Computed values

| Crystal | Symmetry | Method | Cell volume per atom [Å³/atom] |
|---|---|---|---|
| monoclinic Cu₂GeO₃ | #9 | HSE06 | 12.9 |
| orthorhombic HfNbNi₆ | #25 | r2SCAN | 12.3 |
| cubic Ba₁₆O₁₅Te | #229 | r2SCAN0 | 22.5 |
| cubic La₄Si₃ | #220 | r2SCAN | 29.1 |